crystal, space group, functional, refractive index, birefringence
Li2TlLuO4, Pmc21, "r2SCAN, of the electrons alone", 2.090, 0.160
Ag2PdCl4, P4/mmm, "r2SCAN, of the electrons alone", 2.050, 0.161
SnOsS, #31, "r2SCAN, of the electrons alone, at long wavelengths", 4.230, 0.302
Na₂TiGeO₅, #46, "r2SCAN, of the electrons alone, at long wavelengths", 1.954, 0.125